Compound & Space group & System & Method & Remark & Result \\
\hline
Pd$_{5}$Sn & - & thin (110)-oriented layer, film thickness ~9 Å, {111}-oriented with respect to the parent cubic axes, Pt in place of the outermost Pd & PBEsol & - & average nearest-neighbor distance ⟨d$_{NN}$⟩ 2.731 Å; vertical height h between the lowest and highest atoms 6.961 Å; substituent–host NN distance in the slab 2.749 Å \\
(11-20)-oriented RuCo$_{2}$PtAl$_{4}$ surface & R-3m, rhombohedral & thickness t = 10.3 Å & HSE06 & doubtful & average DOS within approximately ±0.2 eV of the Fermi level 0.326 states/eV per atom \\
AgMnSnSe$_{4}$ & Imma, orthorhombic & neutral Se vacancy (next to 1 Ag, 1 Mn and 2 Sn), periodic cell with 28 atoms & PBEsol & - & average displacement of first-nearest-neighbor atoms away from the defect site -0.440 Å; maximum host-atom displacement 1.406 Å \\
Li$_{2}$CoSnS$_{4}$ & Pc, monoclinic & Sb-for-Co substitution, substitution level 1/4 & HSE06 & - & energy of substitution 3.4 eV \\